Crystal; Space group; Case; Method; Remark; Result
4H-CSi; -; Cl substituting for C adjacent to vanadium substituting for Si, 4H polytype, charge +1, spin 3/2, on the quasi-cubic site of C and the quasi-cubic site of Si, about Cs symmetry, nucleus: Cl with 3 Si at 2.24 to 2.55 Å and 1 V at 2.35 Å, part of the defect, 2.35 Å from the atom with the most spin; DD-PBE0 on HSE06 geometries; -; "³⁵Cl NQCC 15.3 MHz; spin-up minus spin-down electron count in the atom's Voronoi cell 0.062 electrons"
alpha-Al2O3; R-3c; C on Al's site next to Cl on O's site, charge +1, spin 1/2, about C1 symmetry, nucleus: Cl with 3 Al at 2.13 to 2.27 Å and 1 C at 2.39 Å, part of the defect, 2.39 Å from the atom with the most spin; DD-PBE0 on HSE06 geometries; the sign means little, as η is near 1; ³⁵Cl NQCC 11.1 MHz
monoclinic O₂Zr; P2₁/c, monoclinic; Cl substituting for O adjacent to Si substituting for Zr, charge 0, spin 1/2, on the O site with 3 Zr at a mean 2.09 Å, about C1 symmetry, nucleus: Cl with 1 Si at 2.35 Å, 2 Zr at 2.54 Å and 1 O at 2.70 Å, part of the defect, 2.54 Å from the atom with the most spin; r2SCAN on HSE06 geometries; this charge is never the stable one; "³⁵Cl NQCC -20.2 MHz; spin-up minus spin-down electron count in the atom's Voronoi cell 0.009 electrons"
beta-Ga₂O₃; C2/m, monoclinic; Cl substituting for O adjacent to Li substituting for Ga, charge 0, spin 1/2, on the Ga site with 4 O at a mean 1.84 Å and the O site with 3 Ga at a mean 1.91 Å, about C1 symmetry, nucleus: Cl with 1 Li at 2.27 Å and 2 Ga at 2.33 to 2.35 Å, part of the defect, 3.01 Å from the atom with the most spin; DD-PBE0 on HSE06 geometries; -; "³⁵Cl NQCC 16.8 MHz; spin-up minus spin-down electron count in the atom's Voronoi cell 0.011 electrons"